Compound	Symmetry	System	Method	Quadrupole coupling eQVzz/h of ⁶⁷Zn [MHz]	Net spin on the atom (in its Voronoi cell) [electrons]
wurtzite ZnO	P63mc	interstitial O, charge +1, spin 1/2, about C1 symmetry, nucleus: Zn with 4 O at 1.91 to 2.07 Å, 2.07 Å from the atom with the most spin, mean of 2 alike	PBEsol on HSE06 geometries	37.0	0.011